formula; space group; case; theory; surface energy σ [J/m²]
marcasite-type FeSe2 (101) surface; Pnnm, #58; non-spin-polarized; r2SCAN+rVV10; 1.04
ThRh3; Pm-3m; (111) surface; DFT (PBE); 1.62